TaZn3 [P4/mmm] by SevenNet-0 (machine-learned potential) (remark: doubtful: it relaxed to a cell whose proportions differ from the given one's by over 8%) → lowest optical phonon at the zone centre (negative if imaginary) 72.67 cm⁻¹
CH2As4 [Pm] by rVV10 → lowest optical phonon at the zone centre (negative if imaginary) -41.91 cm⁻¹
CuHg2GaSe4 [I-4], sheared by +0.75% between the [110] and [001] axes by SevenNet-0 (machine-learned potential) → lowest optical phonon at the zone centre (negative if imaginary) 29.23 cm⁻¹
MgCd2Te3 [Cmc21], constrained to the MgHg2Te3 lattice by HSE → lowest optical phonon at the zone centre (negative if imaginary) 32.71 cm⁻¹
KLi2F3 [I4/mmm] by GGA-PBEsol → lowest optical phonon at the zone centre (negative if imaginary) 87.47 cm⁻¹, mean electronic relative permittivity 2.075, long-wavelength refractive index (mean over directions) 1.440, birefringence (extraordinary less ordinary index) 0.001
MgGeN2 [R3m], +0.5% strain applied along the [0001] axis by r²SCAN → lowest optical phonon at the zone centre (negative if imaginary) 162.1 cm⁻¹, mean lattice thermal conductivity at 300 K 54.41 W/(m K), lattice thermal conductivity across the c axis at 300 K 61.71 W/(m K), lattice thermal conductivity along the c axis at 300 K 39.80 W/(m K), mean lattice thermal conductivity at 300 K with a single isotope of each element 61.84 W/(m K)
BaNiGa [P63/mmc] by MACE-MPA-0 (machine-learned potential) → lowest optical phonon at the zone centre (negative if imaginary) 53.25 cm⁻¹
MgAg2SnS4 [P-42m], -2% biaxial strain in the (001) plane by PET-OMat-S (machine-learned potential) → lowest optical phonon at the zone centre (negative if imaginary) 28.29 cm⁻¹
TaNb5S6 [P-31m], +1% (0001) biaxial strain by MACE-MPA-0 (machine-learned potential) → lowest optical phonon at the zone centre (negative if imaginary) -59.48 cm⁻¹
monoclinic ZrMo2O8 [C2/c], -1.5% strain applied along the [001] axis by r²SCAN → lowest optical phonon at the zone centre (negative if imaginary) 67.07 cm⁻¹, mean electronic relative permittivity 4.572, long-wavelength refractive index (mean over directions) 2.138
Pb4Hg2Se4TeS [Cm], constrained to the Cd4Hg2Se4TeS lattice by r²SCAN → lowest optical phonon at the zone centre (negative if imaginary) -28.19 cm⁻¹
Zn2GeSiN4 [I-42m], -3% uniaxial strain along [001], other dimensions held by GGA-PBEsol → lowest optical phonon at the zone centre (negative if imaginary) 184.8 cm⁻¹
LaBiAl2O6 [Imm2] by r²SCAN → lowest optical phonon at the zone centre (negative if imaginary) 48.56 cm⁻¹
CdHg3Zn2S6 [P3m1] by PET-MAD-S 1.6 (machine-learned potential) → lowest optical phonon at the zone centre (negative if imaginary) 18.86 cm⁻¹, mean lattice thermal conductivity at 300 K 0.878 W/(m K), lattice thermal conductivity across the c axis at 300 K 1.062 W/(m K), lattice thermal conductivity along the c axis at 300 K 0.510 W/(m K), mean lattice thermal conductivity at 300 K with a single isotope of each element 0.888 W/(m K)
Sc3SeP2 [Immm] by MACE-MPA-0 (machine-learned potential) → lowest optical phonon at the zone centre (negative if imaginary) 108.2 cm⁻¹
Ga3AlP3N [Amm2] by PET-OMAD-S (machine-learned potential) → lowest optical phonon at the zone centre (negative if imaginary) 70.93 cm⁻¹